Formula	Symmetry	System	Theory	Remark	Density of electronic states g(E) within roughly 0.4 eV on either side of the Fermi level [states/eV per atom]
Mo3Nb2HfN6	P3m1, No. 156	uniaxial strain ε = +3% along [1-100]	DFT-LDA	-	0.403
V3WSeTe7	Pm, No. 6	(001)-plane biaxial strain: +1%, cell clamped out of plane	r2SCAN meta-GGA	-	0.640
NiCoSi4	C2/m, No. 12	+3% [001] uniaxial strain, lateral dimensions fixed	revPBE	-	0.211
W3TaSe5Te3	Pm, No. 6	uniaxial strain ε = +1.5% along [100]	DFT-LDA	doubtful: the cell may not be fully relaxed	0.296